Simulation summary

W substituting for Ru at the coincidence interface of RuAl(110) with N-terminated TiN(111), one solute atom per 1.64 nm², matched at 13:21 surface cells, rotated by 11.3°, TiN strained by 1.7% and -1.2% by r²SCAN (remark: not checked against measurements; an idealized interface, with no sites tried inside the TiN) -> impurity segregation energy at the most favourable site with respect to a substitutional lattice site in bulk RuAl (negative = exothermic) -1.21 eV
Co substituting for Al at the coincidence interface of RuAl(110) with Ta-terminated WC-type TaN(0001), one solute atom per 1.51 nm², matched at 6:10 surface cells, rotated by 24.7°, TaN strained by 1.6% and -0.5% by r²SCAN (remark: not checked against measurements; an idealized interface, with no sites tried inside the TaN) -> impurity segregation energy at the most favourable site with respect to a substitutional lattice site in bulk RuAl (negative = exothermic) -0.18 eV